## SrLi2GeSe4 (I-42m, no. 121), under an applied pressure of 0.5 GPa
GAM results
median energy of the optical transitions: 5.461 eV